Within DFT-LDA, Li_Zn in antiperovskite Ni3ZnC (1 of 8 replaced) is found to have a near-Fermi-level density of states (DOS, window half-width ≈ 0.4 eV) of 0.618 states/eV per atom.